Simulation summary

| compound | case | theory | remark | ΔE_seg for the most stable segregation site, bulk Cu substitutional reference (negative = attractive) [eV] |
|---|---|---|---|---|
| Mn at the Σ17 (410)[001] symmetric tilt grain boundary in fcc Cu | one solute atom per 0.79 nm² | RPBE | the same calculation in r2SCAN missed its lab check | -0.38 |